Computed values

[r2SCAN+rVV10] monoclinic La₂Ti₂O₇: density = 5.82 g/cm³, energy above competing phases = -23 meV/atom, cohesive energy = 7.18 eV/atom [experimental value: density 5.78 g/cm³ (monoclinic layered perovskite, theoretical density from unit cell)]
[r²SCAN] Ni₇PdSi₈ (P1̄, No. 2): calculated band gap = 0.00 eV
[LDA] Hf₂InN (P6₃/mmc, No. 194): volume = 16.0 Å³ per atom
[r2SCAN+U] Mn₂FeSbO₆ (P2₁/c, No. 14): density = 5.88 g/cm³, energy above competing phases = 40 meV/atom [experimental value: Mn2FeSbO6 (ilmenite type, R-3): density 5.63 g/cm³]
[r²SCAN] RbNbN2 (Pbca), neutral N vacancy: change of the net moment by a vacancy = 0.83 μB
[LDA] InHf₃N₂ (P6₃/mmc, No. 194): net magnetic moment = 0.00 μB per atom
[the study of adsorption in HSE06+D4 (starting from r2SCAN's structures)] Mo6RuGa (Pm-3), (100) surface: adsorption energy of H by HSE06+D4 = -1.17 eV
[vdW-DF3-opt2] Y2I3 (C2/m): volume = 35.6 Å³ per atom
[r2SCAN+rVV10] Y₂Zr₃Si₄ (P4₁2₁2, No. 92), (001) slab: surface energy = 1.93 J/m²
[RPBE] Zr₄N₃ (C2/m, No. 12), (311̄) slab: adsorption energy of H by RPBE = -0.55 eV, adsorption energy of OH by RPBE = -1.492 eV, adsorption energy of H less that of OH by RPBE = 0.94 eV
[r²SCAN] Y2Hf2N3 (C2/m): volume = 15.1 Å³ per atom
[the study of adsorption in HSE06+D4 (starting from r2SCAN's structures)] Ag₂MgSiS₄ (I4̄2m, No. 121), (001) slab: adsorption energy of H by HSE06+D4 = 1.63 eV